crystal, space group, system, functional, valence band maximum below the vacuum level [eV]
(010) YInB2N4 surface, No. 8, 4.3 Å thin film, DFT (PBEsol), 4.04